Simulation summary

| Compound | Space group | System | Theory | Remark | Average outward relaxation of the first-neighbor shell around the defect [Å] | Largest host-atom relaxation distance [Å] |
|---|---|---|---|---|---|---|
| SnPt3S4Se4 | P3m1 | neutral Sn-on-Pt antisite (site 2 of 3), 36-atom cell | r²SCAN+D3(BJ) | - | 0.157 | 0.165 |
| orthorhombic Ti₄TaV₃Si₈ | #25 | neutral Ti vacancy defect (site 3 of 4), 32-atom supercell | r²SCAN | - | -0.026 | 0.110 |
| tetragonal ordered Sn₀.₂₅Ge₀.₇₅ | #122 | neutral Ge vacancy defect (next to 2 Ge and 2 Sn), 32-atom supercell | r²SCAN | - | -0.252 | 0.437 |
| ZrPtS3Se | P3m1 | neutral Zr-on-Pt antisite, 24-atom cell | HSE06+D3 | - | 0.176 | 0.208 |
| trigonal HfZr₂PtTe₈ | #156 | neutral Te vacancy defect (site 3 of 8), 36-atom supercell | r²SCAN+D3(BJ) | - | 0.328 | 0.357 |
| tetragonal Au₁₄AgAl | #123 | neutral Au vacancy defect (site 3 of 5), 32-atom supercell | r²SCAN | - | -0.052 | 0.099 |
| La2MnRh4Ge3 | P-4m2 | neutral Rh vacancy (site 3 of 3), 30-atom cell | r²SCAN | not the ground state | -0.132 | 0.367 |
| tetragonal Pt₅AlSn | #123 | neutral Pt vacancy defect (11-fold site), 28-atom supercell | r²SCAN | - | -0.055 | 0.272 |
| monoclinic RbCaH₆N₃ | #15 | neutral N vacancy defect (4-fold site), 44-atom supercell | PBEsol | - | -0.522 | 0.586 |
| trigonal Co₂NiCu | #156 | neutral antisite Ni on the Cu sublattice, 36-atom supercell | PBEsol | - | -0.009 | 0.017 |
| MgAuCu2 | P4/mmm | neutral Mg-on-Au antisite, 32-atom cell | r²SCAN | - | 0.027 | 0.073 |
| indium phosphide | - | neutral In vacancy defect, 32-atom supercell | r²SCAN | - | -0.118 | 0.118 |